{"compound": "reaction Mo(PhEt)2(g) + 16 O2(g) → Mo(s) + 16 CO2(g) + 10 H2(g)", "system": "PhEt: ethylbenzene", "method": "RPBE//rev-vdW-DF2", "remark": "this method missed its lab check, putting depositions too far uphill", "E_elec(products) − E_elec(reactants) [eV]": -62.05, "thermodynamic driving force as ΔG of reaction at 200 °C, each gas at 1 bar [eV]": -68.33, "thermodynamic driving force as ΔG of reaction at 300 °C, each gas at 1 bar [eV]": -69.35, "thermodynamic driving force as ΔG of reaction at 400 °C, each gas at 1 bar [eV]": -70.41}
{"compound": "reaction Ru(dmpd)2(g) + 39/2 O2(g) → Ru(s) + 14 CO2(g) + 11 H2O(g)", "system": "dmpd: 2,4-dimethylpentadienyl", "method": "r²SCAN+rVV10//rev-vdW-DF2", "remark": "this method missed its lab check, putting depositions too far uphill", "E_elec(products) − E_elec(reactants) [eV]": -79.96, "thermodynamic driving force as ΔG of reaction at 200 °C, each gas at 1 bar [eV]": -82.32, "thermodynamic driving force as ΔG of reaction at 300 °C, each gas at 1 bar [eV]": -82.91, "thermodynamic driving force as ΔG of reaction at 400 °C, each gas at 1 bar [eV]": -83.50}